DFT results

Task: estimate the r2SCAN result for Ca3Au9Zn2 (Immm, No. 71).
Answer: interband ε2 (3 eV) 6.1 and interband ε2 (5 eV) 5.2

Q: What does r2SCAN give for La2Rh4PdAs3 (P-4m2, No. 115)?
A: The interband ε2 (0.5 eV) is 51, the interband ε2 (0.75 eV) is 36, the interband ε2 (1 eV) is 34, the interband ε2 (1.25 eV) is 26, the interband ε2 (1.5 eV) is 22 and the interband ε2 (2 eV) is 17.

Task: estimate the r2SCAN result for VRhIr2 (Amm2, No. 38).
Answer: interband ε2 (3 eV) 33 and interband ε2 (5 eV) 9.8

Task: estimate the r2SCAN+rVV10 result for In2GaBi (P4/mmm).
Answer: interband ε2 (0.5 eV) 123, interband ε2 (0.75 eV) 85, interband ε2 (1 eV) 51, interband ε2 (1.25 eV) 52, interband ε2 (1.5 eV) 39 and interband ε2 (2 eV) 22

Q: What does r2SCAN give for ScMn4P2 (P42/mnm, No. 136)?
A: The interband ε2 (3 eV) is 14 and the interband ε2 (5 eV) is 8.5.

Task: estimate the r2SCAN result for Ba2MgPd4In3 (P-4m2, No. 115).
Answer: interband ε2 (3 eV) 7.0 and interband ε2 (5 eV) 3.8

Q: What does r2SCAN give for BaPt2Sn (Pnma, No. 62)?
A: The interband ε2 (0.5 eV) is 48, the interband ε2 (0.75 eV) is 42, the interband ε2 (1 eV) is 25, the interband ε2 (1.25 eV) is 20, the interband ε2 (1.5 eV) is 18 and the interband ε2 (2 eV) is 17.

Q: What does r2SCAN give for Ti3Al (Pm-3n, No. 223)?
A: The interband ε2 (3 eV) is 13 and the interband ε2 (5 eV) is 7.3.

Q: What does r2SCAN give for VCrC2 (R-3m)?
A: The interband ε2 (3 eV) is 16 and the interband ε2 (5 eV) is 12.

Q: What does r2SCAN give for La4YAg (P4/mmm)?
A: The interband ε2 (0.5 eV) is 59, the interband ε2 (0.75 eV) is 40, the interband ε2 (1 eV) is 40, the interband ε2 (1.25 eV) is 35, the interband ε2 (1.5 eV) is 31 and the interband ε2 (2 eV) is 20.

Q: What does r2SCAN give for La2Rh4InGe3 (P-4m2, No. 115)?
A: The interband ε2 (3 eV) is 12 and the interband ε2 (5 eV) is 8.4.

Task: estimate the r2SCAN result for Sc4RuInGa2 (R-3m, No. 166).
Answer: interband ε2 (0.5 eV) 48, interband ε2 (0.75 eV) 38, interband ε2 (1 eV) 39, interband ε2 (1.25 eV) 31, interband ε2 (1.5 eV) 24 and interband ε2 (2 eV) 16

Q: What does r2SCAN give for MgHf2Pd3 (P4/mmm, No. 123)?
A: The interband ε2 (3 eV) is 5.8 and the interband ε2 (5 eV) is 11.

Q: What does r2SCAN give for LaRh2GaGe (I4mm, No. 107)?
A: The interband ε2 (3 eV) is 9.2 and the interband ε2 (5 eV) is 8.8.

Q: What does r2SCAN give for Ca2AuGa3 (Cm)?
A: The interband ε2 (3 eV) is 13 and the interband ε2 (5 eV) is 5.6.

Q: What does r2SCAN give for TiIrAu (Cmcm, No. 63)?
A: The interband ε2 (0.5 eV) is 31, the interband ε2 (0.75 eV) is 19, the interband ε2 (1 eV) is 23, the interband ε2 (1.25 eV) is 24, the interband ε2 (1.5 eV) is 38 and the interband ε2 (2 eV) is 27.